Crystal  Space group  Method  Density of states N(E) averaged over approximately EF ± 0.4 eV [states/eV per atom]
Ca₈Sr₃Ba₃  P1̄  r2SCAN+SOC  1.261